Computed values

Sr2Ag2AsPO8 (Amm2, orthorhombic), +1% [010] uniaxial strain / LAK / calculated smallest direct gap 3.122 eV
Nb2Ru3In (P4/mmm, tetragonal) / PET-MAD-S 1.6 (machine-learned potential) / bulk modulus K 172 GPa
La2PtAuZn4 (Amm2, orthorhombic) / HSE12 / calculated band gap Eg 0.00 eV
La2PtPdP2 (P-6m2), +2% biaxial strain in the (0001) plane, other dimensions held / PET-OMat-S (machine-learned potential) / elastic strain energy 14.27 meV per atom / average in-plane normal stress (+ tensile, − compressive) 5.110 GPa
ordered KLiMg0.5Zn0.5Te2 (Cm, monoclinic) / LAK / effective mass of electrons 0.22 mₑ
ordered Al0.5Ga1.5Se3 (P1, triclinic) / PBEsol / polycrystalline transverse sound velocity 2.110 km/s / θD^el 239.5 K
ordered Hg0.2Cd0.8S0.2Te0.8 (R3m, rhombohedral), at the lattice parameters of HgZn4STe4 / HSE06 / calculated band gap Eg 0.81 eV
AuGaSe2 (P-4m2, tetragonal) / HSE06 / enthalpy of formation -0.39 eV per atom
Au4Si (I-42m, tetragonal) / r²SCAN / cell volume per atom 18.1 A^3/atom
ordered Mg0.5Zn0.25Cd0.25Se (I-4, tetragonal) / PBEsol (remark: without LO-TO splitting) / ω_max(Γ) 294 cm^-1
LuCd (R-3m) / PBEsol / cell volume per atom 23.6 A^3/atom
ordered In0.25Ga0.75Te0.75S0.25 (P3m1, trigonal), +2% equibiaxial strain in (0001), other strain components zero / PET-OMAD-S+D3(BJ) (machine-learned potential) / lowest zone-centre optic mode frequency (negative when imaginary) 21.40 cm^-1
Rb2AuF (R-3m, rhombohedral) / LDA / hole effective mass (harmonic mean over directions) 1.619 mₑ
ordered Cd0.25Mg0.75O (Cmmm, orthorhombic) / PET-OMAD-S (machine-learned potential) (remark: without LO-TO splitting) / ω_max(Γ) 564 cm^-1
fluorite-type CoSi2, biaxial ε∥ = -1%, (001) plane / LAK / mean density of states in a window of roughly ±0.2 eV centred on EF 0.329 states/eV per atom / avg. Fermi velocity vF 7.680 10⁵ m/s / elastic strain energy 1.437 meV per atom / average in-plane normal stress (+ tensile, − compressive) -1.836 GPa
SnPbSi2S6 (P312) / LDA (remark: doubtful: the gap is so narrow that the bands may be crossed or inverted) / calculated band gap Eg 0.12 eV
HfZr4TiN6 (P4mm, tetragonal) / OFR2 (remark: doubtful: it includes the strain energy of another functional's geometry) / enthalpy of formation -1.96 eV per atom
Pb7Ge9 (P3m1), on the lattice of Sn7Ge9 / HSE06 / calculated band gap Eg 0.00 eV
ordered Cd0.5Zn0.5Te (Pmm2, orthorhombic) / HSE06 (remark: without LO-TO splitting) / ω_max(Γ) 189 cm^-1
ordered FrKBr1.5Cl0.5 (Pm, monoclinic) / rev-vdW-DF2 (remark: doubtful: it includes the strain energy of another functional's geometry) / mixing energy relative to FrKCl2 and FrKBr2 in the R-3m structure 3.253 meV per atom
AlSn3Cu2 (Fmm2, orthorhombic) / PBEsol (remark: without LO-TO splitting) / ω_max(Γ) 180 cm^-1
CdHgZnS3 (Cm) / r²SCAN / calculated density 5.600 g/cm3 / ⟨dNN⟩ 2.407 Å / lattice parameter along the a axis 13.43 Å / lattice parameter b 4.022 Å / lattice constant c 5.764 Å / angle between the a and c axes of the conventional cell 115.3 degrees
CaFe2Si2N (I4/mmm, tetragonal) / MS2 / calculated band gap Eg 0.00 eV
AlN (P42/mnm, tetragonal), +2% equibiaxial strain in (110), other strain components zero / HSE06+BSE / n(589 nm) with excitonic effects 2.190 [expt.: unstrained AlN (wurtzite, P63mc): refractive index = 2.15 (300 K, infrared)]
BeZn3S4 (I-42m, tetragonal) / PBEsol / ε∞ (isotropic average) 5.928 / directionally averaged long-wavelength refractive index 2.435 / signed birefringence (nε − nω) -0.009
SrPb5Te6 (C2/m) / SCAN+rVV10 (remark: doubtful: it includes the strain energy of another functional's geometry) / enthalpy of formation -0.62 eV per atom
TiTaAlC (P63mc) / LDA / enthalpy of formation -0.71 eV per atom
ordered BeMgS0.5Te1.5 (Pmm2, orthorhombic) / PBEsol+D3(BJ) / calculated smallest direct gap 1.741 eV
Be2CdZn2Se5 (R3m) / PBEsol / cell volume per atom 21.2 A^3/atom
NaSrSb (F-43m) / PBEsol (remark: doubtful; without LO-TO splitting) / ω_max(Γ) 151 cm^-1
TiRuNiAl (F-43m) / r²SCAN / enthalpy of formation -0.74 eV per atom
ZrCoGa5 (P4/mmm, tetragonal) / HSE06 (remark: doubtful: it includes the strain energy of another functional's geometry) / enthalpy of formation -0.39 eV per atom